Calculated properties

Formula & Case & Theory & Remark & Result \\
\hline
Sc-doped polar orthorhombic Hf$_{0.5}$Zr$_{0.5}$O$_2$ (Pca2₁) with Sc on 12.5% of cation sites and charge-compensating vacancies on 3.12% of O sites & stress-free, one quasi-random Hf14Zr14Sc4O62 cell, lowest unconstrained path found for polarization reversal in 32 formula units & HSE06 on r2SCAN+rVV10 geometries & - & theoretical E$_g$ (at the transition state) 5.39 eV \\
monoclinic ZrO$_2$ (P21/c) with La on 6.25% of its metal sites, 1.56% of its O sites vacant as charge compensation and an extra 1.56% vacant without it & stress-free, one quasi-random Zr30La2O62 cell & HSE06 on r2SCAN+rVV10 geometries & not checked against measurements & theoretical E$_g$ (counting any defect levels) 1.12 eV \\
bilayer of WSSe (S-W-Se from the bottom) on MoSSe (S-Mo-Se from the bottom) in AbA BaB stacking & sites lettered from the bottom, anions in capitals, strained to a common lattice & r2SCAN+rVV10 & not checked against measurements & theoretical E$_g$ 1.20 eV \\
wurtzite AlN co-doped with Zn (16.7% of cation sites) and Si (16.7% of cation sites) & stress-free, one quasi-random Al32Zn8Si8N48 cell & HSE06 on r2SCAN+rVV10 geometries & this method missed its lab check & theoretical E$_g$ (counting any defect levels) 3.97 eV \\